Q: What does PET-OMat-S+D3(BJ) (machine-learned potential) give for HfO2 [P-3m1] (+3.6% shear strain between [11-20] and [0001])?
A: The strain energy E_s is 0.445 meV per atom and the stress in shear is 0.285 GPa.

Q: What does rigid-ion Morse (force field) give for Ba3 O9 Sn2 Zr1 [Cmmm] (under biaxial strain of -2.25% in the (001) plane)?
A: The strain energy E_s is 16.47 meV per atom and the mean biaxial stress (tension positive) is -8.626 GPa.

Task: estimate the r2SCAN+rVV10 result for Mg1 S1 Sn1 Te1 [R3m] (under biaxial strain of -1% in the (0001) plane).
Answer: strain energy E_s 1.416 meV per atom and mean biaxial stress (tension positive) -0.905 GPa

Q: What does GFN1-xTB (tight binding) give for 2H-Ge (ε_[11-20] = -0.5%, uniaxial)?
A: The strain energy E_s is 0.205 meV per atom and the σ_uniaxial (tensile > 0) is -0.471 GPa.

Task: estimate the MACE-MPA-0 (machine-learned potential) result for Co3 Ru1 Si4 [R3] (under biaxial strain of -2% in the (0001) plane).
Answer: strain energy E_s 12.15 meV per atom and mean biaxial stress (tension positive) -8.769 GPa

Task: estimate the DFT-PBE result for wurtzite ZnTe [P6_3mc] (-3% [0001] uniaxial strain, lateral dimensions fixed).
Answer: strain energy E_s 6.956 meV per atom and σ_uniaxial (tensile > 0) -2.464 GPa

Q: What does DFT (LDA) give for Ge2SbPO [Cm] (-0.75% biaxial strain in the (100) plane)?
A: The strain energy E_s is 0.959 meV per atom and the mean biaxial stress (tension positive) is -0.999 GPa.

Task: estimate the DFT-PBE result for Al2 As2 Ga1 P1 [I-4m2] (under biaxial strain of +1% in the (001) plane).
Answer: strain energy E_s 1.521 meV per atom and mean biaxial stress (tension positive) 1.103 GPa

Task: estimate the EAM (force field) result for ordered W0.875Mo0.125 [P-4m2] (ε_[110] = -3%, uniaxial).
Answer: strain energy E_s 15.19 meV per atom and σ_uniaxial (tensile > 0) -9.654 GPa

Task: estimate the DFT-PBEsol result for Al1 Ir1 Ru1 Ti1 [P4mm] (+3.6% (110) biaxial strain, out-of-plane dimension fixed).
Answer: strain energy E_s 56.00 meV per atom and mean biaxial stress (tension positive) 16.82 GPa

Q: What does rigid-ion Morse (force field) give for Mg1 Ni2 O3 [P-3m1] (-3% (0001) biaxial strain, out-of-plane dimension fixed)?
A: The strain energy E_s is 25.36 meV per atom and the mean biaxial stress (tension positive) is -15.68 GPa.

Q: What does PET-OMAD-S (machine-learned potential) give for Hf2 N4 Nb1 Ti1 [R3m] (under biaxial strain of +2% in the (0001) plane)?
A: The strain energy E_s is 8.690 meV per atom and the mean biaxial stress (tension positive) is 6.422 GPa.

Task: estimate the DFT-PBEsol result for beta-MoSi2 [P6_222] (under biaxial strain of +3.6% in the (0001) plane).
Answer: strain energy E_s 41.26 meV per atom and mean biaxial stress (tension positive) 12.94 GPa

Q: What does SevenNet-l3i5+D3(BJ) (machine-learned potential) give for ordered RuGe0.5Si0.5 [P2_1] (under biaxial strain of -2% in the (001) plane)?
A: The strain energy E_s is 4.813 meV per atom and the mean biaxial stress (tension positive) is -3.062 GPa.

Q: What does SevenNet-l3i5 (machine-learned potential) give for Si4 Ta1 Ti1 [F222] (-4.5% (001) biaxial strain, out-of-plane dimension fixed)?
A: The strain energy E_s is 67.25 meV per atom and the mean biaxial stress (tension positive) is -18.59 GPa.

Q: What does PET-MAD-S 1.6+D3(BJ) (machine-learned potential) give for HfZrGeSiO8 [I-4] (+1.6% biaxial strain in the (001) plane)?
A: The strain energy E_s is 7.876 meV per atom and the mean biaxial stress (tension positive) is 7.689 GPa.

Q: What does PET-OMat-S (machine-learned potential) give for a sheet of WAsBr (-0.5% biaxial strain in its plane)?
A: The strain energy E_s is 0.435 meV per atom and the mean in-plane stress (σ_xx + σ_yy)/2 (negative in compression) is -0.403 N/m.

Q: What does rigid-ion Morse (force field) give for Li2Al2SiGe3O12 [P1] (-1.6% uniaxial strain along [100])?
A: The strain energy E_s is 1.277 meV per atom and the σ_uniaxial (tensile > 0) is -2.380 GPa.

Q: What does revPBE give for tetragonal perovskite BaTiO3 (ε_[001] = +2.4%, uniaxial)?
A: The strain energy E_s is 0.426 meV per atom and the σ_uniaxial (tensile > 0) is 0.603 GPa.

Task: estimate the DFT-PBE result for In1 Sb1 (+2% (111) biaxial strain, out-of-plane dimension fixed).
Answer: strain energy E_s 7.732 meV per atom and mean biaxial stress (tension positive) 1.628 GPa

Task: estimate the MACE-MPA-0 (machine-learned potential) result for GeSi2O6 [C222] (+1% uniaxial strain along [100]).
Answer: strain energy E_s 0.585 meV per atom and σ_uniaxial (tensile > 0) 1.271 GPa

Task: estimate the PET-OMAD-S (machine-learned potential) result for rutile TiO2 (ε_[001] = +2.4%, uniaxial).
Answer: strain energy E_s 6.376 meV per atom and σ_uniaxial (tensile > 0) 8.255 GPa

Q: What does PET-OMat-S+D3(BJ) (machine-learned potential) give for ordered ZnSe0.5Te0.5 [P3m1] (ε_[0001] = -2.4%, uniaxial)?
A: The strain energy E_s is 4.374 meV per atom and the σ_uniaxial (tensile > 0) is -2.279 GPa.

Task: estimate the GFN1-xTB (tight binding) result for ordered Si0.5Ge0.2Sn0.3 [Cm] (+3% (001) biaxial strain, out-of-plane dimension fixed).
Answer: strain energy E_s 20.14 meV per atom and mean biaxial stress (tension positive) 3.898 GPa